First-principles data

LaSbTe(100) surface (No. 129), 10.9 Å film by GGA-PBEsol → surface energy σ 0.93 J/m2
AlN (F-43m), (110) surface, 7.8 Å film by GGA-PBEsol (remark: doubtful: it includes the strain energy of another functional's geometry) → surface energy σ 2.46 J/m2
trigonal tellurium(0001) surface, 10.0 Å film by r²SCAN (remark: doubtful: it includes the strain energy of another functional's geometry) → surface energy σ 0.44 J/m2
Ta2B (Pbcn), (001) surface, 8.4 Å film by GGA-PBE (remark: doubtful: it includes the strain energy of another functional's geometry) → surface energy σ 3.24 J/m2
rock-salt aluminum arsenide(001) surface, 7.9 Å film by GGA-PBEsol → surface energy σ 0.62 J/m2
AlGa2N3 (Imm2), (100) surface, 6.3 Å film by PBE+D3(BJ) (remark: doubtful: it includes the strain energy of another functional's geometry) → surface energy σ 2.33 J/m2
ZrPtGe2(100) surface (No. 31), 6.1 Å film by GGA-PBE (remark: doubtful: it includes the strain energy of another functional's geometry) → surface energy σ 1.06 J/m2
hcp cadmium(10-10) surface (No. 194), 5.1 Å film by RPBE+D3 (remark: doubtful: it includes the strain energy of another functional's geometry) → surface energy σ 0.52 J/m2; vs lab value: Cd (phase not stated): mean surface energy 0.67 J/m² (573 K)